r2SCAN+rVV10 run on Hf2NbTe2 [I4/mmm] finished: absorption of a small sphere in water (400 to 700 nm) = 11 μm²/μm³, absorption of a small sphere in water (700 to 1350 nm) = 8.0 μm²/μm³
DFT (r2SCAN) run on Ba₂Pt₃AgZn₄ [No. 115] finished: absorption of a small sphere in water (400 to 700 nm) = 22 μm²/μm³, absorption of a small sphere in water (700 to 1350 nm) = 5.3 μm²/μm³